DFT results

| crystal | symmetry | theory | result |
|---|---|---|---|
| Ba4N12Te | R-3 | r2SCAN meta-GGA | nearest neighbours (N–N) 1.15 Å; nearest neighbours (Ba–N) 2.75 Å; nearest neighbours (Ba–Te) 3.66 Å |
| Y8GeSb4Se3 | R-3m | r²SCAN+rVV10 | plasma frequency 3.48 eV; rms Fermi velocity 7.23 ×10⁵ m/s; resistivity times mean free path 29.5 ×10⁻¹⁶ Ω m²; lowest plasma frequency 3.44 eV; highest plasma frequency 3.50 eV; resistivity times mean free path along best axis 29.2 ×10⁻¹⁶ Ω m² |
| Y3InP | Pnma | r²SCAN+rVV10 | elastic constant (C11) 82.3 GPa; elastic constant (C12) 50.7 GPa; elastic constant (C13) 41.5 GPa; elastic constant (C22) 109 GPa; elastic constant (C23) 39.2 GPa; elastic constant (C33) 130 GPa |
| Ba2Eu2SbAsO | I4mm | r²SCAN+rVV10 | nearest neighbours (Eu–O) 2.45 Å; nearest neighbours (Ba–O) 2.78 Å; nearest neighbours (Eu–As) 3.23 Å; nearest neighbours (Eu–Sb) 3.38 Å |
| Li2CeHfSe4 | P2/m | r2SCAN meta-GGA | energy of formation -1.6 eV/atom |
| Y2NiZn16 | R3m | r2SCAN meta-GGA | unscreened plasma energy of free electrons 3.55 eV; least unscreened plasma energy over polarisations 3.38 eV; lowest plasmon 13.03 eV; plasmonic quality −ε1/ε2 at 633 nm 0.17; sunlight absorbed by an opaque piece 35 %; daylight through a 10 nm film 20 % |
| Tl2CuBrCl3 | Immm | HSE06 hybrid DFT | sizes of the largest moments within atomic spheres (Cu) 0.66 μB |
| YPdAsO | P4/nmm | r2SCAN meta-GGA | mean Bader basin volume (Y) 13.8 Å³; mean Bader basin volume (Pd) 18.1 Å³; mean Bader basin volume (As) 21.9 Å³; mean Bader basin volume (O) 13.3 Å³ |